First-principles data

## intermetallic Ba<sub>2</sub>Ga<sub>7</sub>Sn (space group P-4m2, #115), neutral Ga self-interstitial, 30-site supercell, all Δμ = 0 relative to the elemental phases
DFT (PBEsol) results
remark: doubtful: two programs disagree under PBEsol
formation energy: 2.1 eV